First-principles data

- CsScSn$_2$O$_6$ (C2/m): r2SCAN+rVV10 calculated smallest direct gap 3.47 eV